PBEsol run on OH-terminated amorphous SiO2 (4.1 OH nm⁻²), band of the antisymmetric Si-O stretch of O bonded to two Si (one mode per cell) at the reacting site before the step O-H* + O-SiH3* → (O)2SiH2* + H2 (earlier: SiH3(NiPr2) binds at O-H and loses NiPr2 as HNiPr2), 1.5 nm² cell (remark: one small patch, and a learned potential made the glass) finished: mean length of the stretching bonds = 1.652 Å
LAK with a full core hole on r2SCAN geometries run on amorphous In-Ga-Zn oxide (In:Ga:Zn = 2:1:3), O atom (neighbours Zn at 1.94 Å (which has 4 O), Ga at 2.01 Å (5 O), Zn at 2.12 Å (4 O), In at 2.33 Å (6 O); 3.14 Å from the defect) at an O vacancy (charge +2; the missing O was bonded to 2 Ga and 2 Zn; nearest metals Ga at 1.9 Å, Zn at 2.4 Å, Ga at 2.4 Å, Zn at 2.5 Å and Zn at 3.6 Å), 1 eV broadening, energy scale calibrated to ZnO's measured peak (remark: not checked against measurements; a learned potential made the glass; includes a lasting rearrangement of the glass) finished: peak cross-section of the O K-edge absorption (1st of 4 peaks) = 1.35 Mb, peak cross-section of the O K-edge absorption (2nd of 4 peaks) = 0.71 Mb, peak cross-section of the O K-edge absorption (3rd of 4 peaks) = 0.55 Mb, peak cross-section of the O K-edge absorption (4th of 4 peaks) = 0.42 Mb